Computed values

At the LAK level, CsI in Fm-3m (+1.5% biaxial strain in the (001) plane) shows a softest optical mode frequency at q = 0 (negative if unstable) of 62.86 cm⁻¹.
According to HSE06@PBE, W2MoO9 in Cmmm (+1.2% biaxial strain in the (001) plane) has a calculated band-gap energy of 1.82 eV.